1. IrTa (Pmma), W_{Ir} (site 1 of 2), 16.7% W: HSE06 hybrid DFT density of states within about 0.4 eV of the Fermi level 0.536 states/eV per atom
2. VW₇ (P4/mmm), neutral Hᵢ, 32-atom cell, V-rich: BEEF-vdW (remark: doubtful: it includes the strain energy of another functional's geometry) formation energy 0.8 eV
3. Pt6Pd5Ga (Immm): mBEEF density of states within about 0.4 eV of the Fermi level 1.159 states/eV per atom
4. CGeTi₂ MAX phase, neutral V_{Ti}, 32-atom cell, from the pure elements: r2SCAN meta-GGA (remark: doubtful) formation energy 4.4 eV
5. Al₈CoPt₂Ru₅ (I4/mmm): PET-OMat-S (machine-learned potential) formation energy -0.8 eV per atom
6. Cr₄VW₃ (P4/mmm), Fe_{V}, 1 in 4: DFT (PBEsol) density of states within about 0.4 eV of the Fermi level 0.663 states/eV per atom, spin polarisation near the Fermi level 10.21 %, net spin moment of the cell 1.551 μB, largest spin moment on one atom 1.551 μB
7. Fe3Ni8 (C2/m): EAM (force field) bulk modulus 235 GPa
8. ordered Sn₀.₅Si₁.₅GePbC₂ (P1): DFT (PBEsol) volume 17 Å³ per atom